Formula	Space group	Theory	Volume [Å³ per atom]
TlK3Se2	I-42d, no. 122	HSE06 hybrid DFT	37.7
Ga16AuNi7S32	C2/m, no. 12	r²SCAN+rVV10	19.6
TiV9O10	C2/c	r²SCAN+U	10.2
Rh3NiO8	Immm, no. 71	r2SCAN meta-GGA	10.1
In3AlO6	Ia-3	HSE06 hybrid DFT	11.9
La5Zn3P3O5Br2	P4/nmm	r²SCAN+rVV10	19.1
Hf3GaGd2N3	C2/m, no. 12	r2SCAN meta-GGA	15.9
CuSbAs2	I-42d, no. 122	r²SCAN+rVV10	23.9